DFT results

We ran LAK on r2SCAN geometries on a Ga atom (bonded to 4 O; 3.01 Å from the defect) at interstitial H (charge -1; as a hydroxyl; nearest metals Zn at 2.5 Å, Ga at 2.6 Å, In at 2.7 Å, Zn at 2.8 Å and Ga at 3.0 Å) in InGaZnO$_{4}$ in a low-density amorphous state at 5.53 g/cm³ (remark: such values missed their lab check; a learned potential made the glass; the structure isn't a minimum in HSE06; metals trap two of the electrons, and in HSE06 such forms are almost never as stable as charge +1; includes a lasting rearrangement of the glass; the sign means little, as η is near 1) and found that its quadrupole coupling C_Q of ⁷¹Ga is -15.8 MHz.